Simulation summary

r2SCAN molecular dynamics predicts that the recoil ejection of HfCl4 from the surface of amorphous HfO2 with 6.7 OH per nm², then modified (OH replaced by Cl: 6.7 per nm²) (kick along the outward normal to the group HfCl4 as a whole with ligands that it shared with its neighbours, which has 2 Hf-O and 4 Cl-Hf bonds to the surface and whose Hf lies 2.37 Å below the highest atom, 1.19 nm² cell at 0 K) (remark: not checked against measurements; a learned potential made the glass) has an outward E_kin of HfCl4 after escape (estimate for 11.8 eV recoil) of 0.36 eV, an outward E_kin of HfCl4 after escape (estimate for 12.45 eV recoil) of 1.02 eV and an outward E_kin of HfCl4 after escape (estimate for 18.62 eV recoil) of 6.52 eV.